Calculated properties

r2SCAN, against HSE06's band edges gives Sn on P's site in β-CdP2 in P43212 a donor level below the CBM of 1.73 eV, an acceptor ionization energy of 0.94 eV, a min(ET − EV, EC − ET) for the deepest defect level of 0.94 eV, a defect emission peak energy of 1.04 eV and a classical capture barrier of 1.71 eV.
r²SCAN predicts that Hf3C2 in C2/m has a ρ_calc of 12.46 g cm⁻³, an E_hull (compound itself excluded from the hull) of -14 meV/atom, a cohesive energy of the solid of 7.85 eV atom⁻¹ and a D(EF) of 0.33 per eV per atom.
r²SCAN gives Dion–Jacobson RbSr2Nb3O10 a formation energy per atom of -3.06 eV atom⁻¹.
RPBE gives InSb2Te4 in R-3m (compare: mixture) a bandgap computed using the RPBE functional of 0.00 eV.
r²SCAN predicts that Sr4As2O in I4/mmm has a high-frequency dielectric constant ε∞ (r2SCAN) of 6.71.
r2SCAN+U gives GaCrO3 in C2/c a ρ_calc of 5.35 g cm⁻³ and an E_hull (compound itself excluded from the hull) of 1 meV/atom.
r2SCAN+U predicts that CuMn2O6 in P-31m has a highest magnetic moment on any atom of 2.52 μB, a magnetization of 0.41 T, an abs((N_↑ − N_↓)/(N_↑ + N_↓)) at EF of 100 % and an energy of the lowest non-ferromagnetic order relative to the ferromagnetic state of -67 meV per magnetic atom.
HSE06+D3 gives Cu2ZnSiTe2S2 in C2 a computed minimum direct energy gap of 1.99 eV, a computed band gap with SOC of 1.88 eV, a ρ_calc of 5.29 g cm⁻³ and an E_hull (compound itself excluded from the hull) of 34 meV/atom.
r²SCAN gives MgHfN2 in I41/amd a volume of 11.2 Å³/atom.
r²SCAN predicts that spinel Sn3N4 in Fd-3m has a ρ_calc of 7.42 g cm⁻³ and a cohesive energy of the solid of 4.05 eV atom⁻¹. Measurements on Sn3N4 (Fd-3m) find a density of 7.42 g/cm³ (γ, spinel).
r²SCAN predicts that MoP2 (molybdenum diphosphide) in Cmc21 (face: (0 1 0)) has an area fraction of {010} facets in the Wulff shape of 23 %.
r²SCAN predicts that Hf6In2N in P-3m1 has an equilibrium crystal shape (ECS) elongation of 1.18, a Wulff shape flatness of 1, a fractional area of the dominant set of symmetry-equivalent faces on the Wulff polyhedron of 36 %, an area-averaged γ of the equilibrium crystal shape (ECS) of 1.719 J/m2, an E_f of a 5 nm nanoparticle of -0.313 eV atom⁻¹ and a sphericity (Wulff construction) of 0.94.